Mg₂ZnC₃N₆ [C2/m], at 16 gigapascals by PBEsol → calculated bandgap 3.16 eV
GdCuO₂ [R3̄m] by r2SCAN → V/N 16.0 Å³ per atom
CdZn3Se3Te [P3m1], +1.5% uniaxial strain along [11-20], other dimensions held by WC → ΔE vs. the undeformed cell 1.382 meV/atom, uniaxial normal stress (compression negative) 1.206 GPa
ordered Pt₃Si₁.₅Ge₀.₅ [C2/m] by r2SCAN-L (remark: doubtful: it includes the strain energy of another functional's geometry) → ΔHf -0.51 eV per atom
BaCuAl₂ [R3̄m] by r2SCAN (remark: doubtful) → Drude plasma frequency for light polarized in the basal plane 5.213 eV, Drude plasma frequency for light polarized along c 3.534 eV
ZnSiBi2 [I-42d] by v2-sregTM → density of states within about 0.2 eV of the Fermi energy 0.035 states/eV per atom
MgLi2SiSe4 [I-42m] by PBEsol → lowest zone-center optical phonon frequency (negative if imaginary) 65.46 cm-1, one-third of the trace of the high-frequency dielectric tensor 5.098, mean long-wavelength refractive index 2.258, ne − no -0.020
CaMnS₂O₈ [C2/m] by CHGNet 0.3.0 (machine-learned potential) → lowest zone-center optical phonon frequency (negative if imaginary) -38.27 cm-1